Calculated properties

Within B3LYP-D4/C-PCM, the ScCl2(H2O)-OSc(OH)2(H2O) cluster model of Sc2O3 in the second intermediate state of scandium–oxygen bond scission by HF2⁻ in water (3 further explicit waters, etchant at 1 mol/L, a path on which the metal first binds the new group; at this point: with the bond whole and a new group other than water on the metal) is found to have a Sc–O_LG distance (LG: leaving group) of 2.144 Å.
the homogeneous gas-phase protolytic reaction between Sc(CH3O)2Br and CH3OH producing Sc(CH3O)3 and HBr was studied in ωB97X-D3(BJ), where its Sc-O distance (new bond, first product) equals 1.88 Å, its Mayer bond order of the new Sc-O bond in the first product equals 0.87, its Hirshfeld atomic charge of scandium in product 1 equals 0.84 e, its new H–Br bond length in the second product equals 1.42 Å and its Mayer bond order of the new H-Br bond in the second product equals 0.99.